Calculated properties

Formula; Space group; Case; observed; Theory; Remark; Result
CsInI3; R-3, no. 148; (0001) plane strained biaxially by +0.75%; -; DFT-HSE06; -; theoretical band gap 0.00 eV
Sn4SiGe3; R3m; -; -; SCAN; -; energy of formation 0.12 eV per atom
Fe2CoCuB4; Imm2, no. 44; -2.4% strain along [100], no Poisson relaxation; -; DFT-PBEsol; -; net moment 0.17 μB per atom
stannite Cu2HgSnSe4; I-42m; -; band gap 0.17 eV (stannite, 300 K, direct); DFT-PBEsol; -; theoretical band gap 0.00 eV
LaNa2BiS4; P2/m, no. 10; -; -; DFT-r2SCAN; doubtful; mean electron mass 0.41 electron masses
RuP; Pnma; at 4 GPa; -; DFT-PBEsol; -; "reflectance at 589 nm 45.52 %; refractive index at 589 nm 3.840; extinction coefficient at 589 nm 2.183; refractive index at 193 nm 2.457; extinction coefficient at 193 nm 2.673"
NiFe8Pt3; P2/m, no. 10; -; -; DFT-HSE06; -; net moment 2.28 μB per atom
FeNi2Co2Pt4; Cm, no. 8; -; -; DFT-r2SCAN; -; "density of states within about 0.2 eV of the Fermi level 0.676 states/eV per atom; spin polarisation near the Fermi level -55.62 %; largest spin moment on one atom 3.245 μB"